Na2CaGe in Fm-3m by PET-OMAD-S (machine-learned potential) -> C11 21.33 GPa, C12 26.28 GPa, C44 28.48 GPa
TaTiRh2 in P4/mmm by PET-OMat-S (machine-learned potential) -> C11 306.2 GPa, C12 137.2 GPa, C13 155.1 GPa, C33 323.4 GPa, C44 39.80 GPa
CsAgPtF6 in P312, at the lattice parameters of RbAgPtF6 by PBEsol -> C11 54.50 GPa, C12 51.52 GPa, C13 29.17 GPa, C33 28.29 GPa, C44 15.86 GPa
Rh2AuGe in Fm-3m by r2SCAN (remark: doubtful: the cell is unstable against strain in DFT) -> C11 245.2 GPa, C12 184.8 GPa, C44 -50.09 GPa
AgY3As2Te2 in P-4m2 by PET-MAD-S 1.6 (machine-learned potential) -> C11 43.14 GPa, C12 125.7 GPa, C13 28.97 GPa, C33 26.28 GPa, C44 -5.21 GPa
Nb3ZnIn2 in P4/mmm, at the lattice parameters of Zr3ZnIn2 by PET-MAD-S 1.6 (machine-learned potential) -> C11 135.3 GPa, C12 33.43 GPa, C13 78.82 GPa, C33 107.3 GPa, C44 49.36 GPa
CoCu3Sn4 in P4/mmm by MACE-MPA-0 (machine-learned potential) (remark: doubtful: it relaxed to a cell whose proportions differ from the given one's by over 8%) -> C11 81.52 GPa, C12 77.91 GPa, C13 82.22 GPa, C33 98.32 GPa, C44 -4.61 GPa
PbCdSeTe in P3m1 by PET-OMAD-S (machine-learned potential) -> C11 43.69 GPa, C12 23.13 GPa, C13 20.53 GPa, C33 48.94 GPa, C44 -20.12 GPa
ZnIn2GeO6 in P-3m1 by rev-vdW-DF2 (remark: doubtful: the cell is unstable against strain in DFT) -> C11 156.8 GPa, C12 104.3 GPa, C13 53.13 GPa, C33 70.43 GPa, C44 -8.44 GPa
CaAl2 in R-3m by PET-MAD-S 1.6 (machine-learned potential) (remark: doubtful: it relaxed to a cell whose proportions differ from the given one's by over 8%) -> C11 32.60 GPa, C12 31.79 GPa, C13 38.50 GPa, C33 115.8 GPa, C44 43.80 GPa
InAu2Sb in P4/mmm by PET-OMAD-S (machine-learned potential) -> C11 91.90 GPa, C12 92.33 GPa, C13 47.00 GPa, C33 154.8 GPa, C44 -1.71 GPa
CuInSn in R3m by SevenNet-0 (machine-learned potential) -> C11 43.05 GPa, C12 45.31 GPa, C13 43.22 GPa, C33 71.37 GPa, C44 0.15 GPa
Co4Pt5Cu in P4/mmm by PBEsol -> C11 448.9 GPa, C12 117.5 GPa, C13 189.8 GPa, C33 330.9 GPa, C44 139.5 GPa, VRH Poisson's ratio 0.297
HgWO4 in I41/a by SevenNet-l3i5 (machine-learned potential) -> C11 107.8 GPa, C12 101.7 GPa, C13 64.85 GPa, C33 63.48 GPa, C44 -8.53 GPa
Cu4In3 in I4/mmm by MACE-MPA-0 (machine-learned potential) -> C11 85.34 GPa, C12 77.27 GPa, C13 60.12 GPa, C33 74.96 GPa, C44 -45.63 GPa
NbCu4 in R-3m by PET-OMat-S (machine-learned potential) -> C11 166.2 GPa, C12 142.3 GPa, C13 88.32 GPa, C33 238.8 GPa, C44 50.75 GPa
In2Al2NP3 in P3m1 by SevenNet-0 (machine-learned potential) (remark: doubtful: the cell is unstable against strain in DFT) -> C11 -116.3 GPa, C12 273.6 GPa, C13 52.87 GPa, C33 134.6 GPa, C44 13.10 GPa
AuCu3-type USn3 by CHGNet 0.3.0 (machine-learned potential) (remark: not the ground state) -> C11 43.47 GPa, C12 44.99 GPa, C44 -0.30 GPa
Ru11Si5 in Pm-3m by PBEsol (remark: doubtful: the cell is unstable against strain in DFT) -> C11 265.4 GPa, C12 289.6 GPa, C44 115.6 GPa
PtIr3Al4 in Im-3m by r2SCAN (remark: doubtful: the cell is unstable against strain in DFT) -> C11 159.7 GPa, C12 278.0 GPa, C44 125.4 GPa
Cs2AuIrCl6 in Fm-3m by SevenNet-l3i5 (machine-learned potential) -> C11 7.84 GPa, C12 36.55 GPa, C44 8.40 GPa
Re4Fe2PtPd3 in P4mm by PET-OMat-S (machine-learned potential) -> C11 181.5 GPa, C12 326.2 GPa, C13 199.8 GPa, C33 337.3 GPa, C44 136.7 GPa
Ni3Sn in Fm-3m by PET-OMat-S (machine-learned potential) (remark: doubtful: the cell is unstable against strain in DFT) -> C11 145.1 GPa, C12 172.4 GPa, C44 99.70 GPa
CuZnSi2O6 in P3m1 by MACE-MPA-0 (machine-learned potential) -> C11 -95.87 GPa, C12 495.5 GPa, C13 128.7 GPa, C33 373.6 GPa, C44 -69.95 GPa
CrNb9 in P4/mmm by SevenNet-l3i5 (machine-learned potential) -> C11 235.6 GPa, C12 151.0 GPa, C13 147.8 GPa, C33 214.8 GPa, C44 -3.86 GPa
TaNi in Pm-3m by r2SCAN (remark: doubtful: the cell is unstable against strain in DFT) -> C11 202.7 GPa, C12 239.7 GPa, C44 20.94 GPa
KRhCl6 in R-3 by SevenNet-0 (machine-learned potential) (remark: doubtful: it relaxed to a cell whose proportions differ from the given one's by over 8%) -> C11 6.92 GPa, C12 6.20 GPa, C13 6.33 GPa, C33 16.16 GPa, C44 1.76 GPa
CaCrS2 in P4/nmm by PET-OMat-S (machine-learned potential) -> C11 -68.45 GPa, C12 193.8 GPa, C13 30.62 GPa, C33 77.29 GPa, C44 5.38 GPa
NaOH in R3m by SevenNet-l3i5 (machine-learned potential) (remark: doubtful: the cell is unstable against strain in DFT) -> C11 40.10 GPa, C12 51.05 GPa, C13 15.48 GPa, C33 44.53 GPa, C44 21.88 GPa
NbSTe in F-43m by PBEsol (remark: doubtful: the cell is unstable against strain in DFT) -> C11 17.52 GPa, C12 57.19 GPa, C44 -15.25 GPa
AuAgNi6In4 in P3m1 by MACE-MPA-0 (machine-learned potential) -> C11 163.0 GPa, C12 134.3 GPa, C13 71.81 GPa, C33 148.4 GPa, C44 -17.18 GPa
PtNi3Ge2 in P-6m2 by PET-OMat-S (machine-learned potential) -> C11 210.0 GPa, C12 248.4 GPa, C13 110.4 GPa, C33 214.1 GPa, C44 15.77 GPa